| Formula | Symmetry | Method | Result |
|---|---|---|---|
| CaNiO5As | P2_12_12_1 | r²SCAN+U | spin splitting between the valence band edges 0.10 eV; onset of opposite-spin states above the bottom of the conduction band 1.78 eV |
| K2GeSe2S | P-1 | HSE | calculated band gap 3.01 eV |
| FeCuSb4 | P2/m | r²SCAN | largest local spin moment inside an integration sphere 1.96 Bohr magnetons |
| C8H6BrCl3O | P-1 | r²SCAN+rVV10 | E_form -0.17 eV atom⁻¹ |
| In5La6Sr | Immm | r²SCAN | 5d orbital population per La atom (occupied states) 2.2; occupied La 5d band centre relative to E_F -1.50 eV; 4f orbital population per La atom (occupied states) 0.1; occupied La 4f band centre relative to E_F -0.83 eV; 5s orbital population per In atom (occupied states) 1.2; occupied In 5s band centre relative to E_F -5.25 eV |
| AgAl2Se4 | I-4 | r²SCAN+rVV10 | electronic DOS at the Fermi energy 0.52 per eV per atom |
| HfSnBr6 | P-31c | r²SCAN+rVV10 | energy separation between the two highest valence bands 0.00 eV |
| BaH2P2O6·2H2O | C222_1 | r²SCAN | m_e* 0.96 m₀ |
| AuCuY2 | P2_1/m | r²SCAN | E_form -0.60 eV atom⁻¹ |
| C30H20Cu4N2O16 | P-1 | r²SCAN+rVV10 | calculated band gap 1.45 eV |
| MoZnCa2N4 | Pmn2_1 | r²SCAN | energy separation between the two highest valence bands 0.00 eV |
| Al2Y5Ge | I4/mcm | r²SCAN | saturation magnetization 0.029 T; spin polarization P at the Fermi energy 3 % |
| Al3FeNa4O8 | P1 | r²SCAN+U | volume per atom 12.6 Å3/atom |
| PaI4 | C2/c | HSE | calculated band gap 2.86 eV |
| K5CsO2I2 | Cmmm | r²SCAN+rVV10 | average partial charge on cesium by Bader partitioning 0.73 e; average partial charge on potassium by Bader partitioning 0.79 e; average partial charge on oxygen by Bader partitioning -1.52 e; average partial charge on iodine by Bader partitioning -0.82 e |
| NiNbB2 | Pnma | r²SCAN | product of resistivity and electron mean free path along the least favourable axis 14.5 ×10⁻¹⁶ Ω m² |